DFT results

| Compound | Method | Remark | Electronic energy of reaction [eV] | ΔG at 200 °C with each gas at 1 bar [eV] | ΔG at 300 °C with each gas at 1 bar [eV] | ΔG at 400 °C with each gas at 1 bar [eV] |
|---|---|---|---|---|---|---|
| reaction Mo(PhMe)2(g) + 3 NH3(g) → Mo(s) + 11/2 C2H4(g) + 3 HCN(g) | r2SCAN+rVV10//rev-vdW-DF2 | this method missed its lab check, putting depositions too far uphill | 8.06 | 3.63 | 2.82 | 2.02 |
| the reaction NbH3Cp2(g) + 4 SiH4(g) → NbSi2(s) + 2 cyclo[CH(SiH3)CHCHCHCH](g) + 13/2 H2(g) | rev-vdW-DF2 | this method missed its lab check, putting depositions too far uphill | -0.85 | -3.00 | -3.42 | -3.84 |